Computed values

| formula | space group | case | method | transition level above valence band (0/-1) [eV] | transition level below conduction band (0/-1) [eV] |
|---|---|---|---|---|---|
| orthorhombic ZnSb | Pbca | Sn on Sb's site | r²SCAN with HSE06 band edges | 0.00 | 0.62 |